- cubic strontium stannate: DFT-PBEsol bulk modulus 157 GPa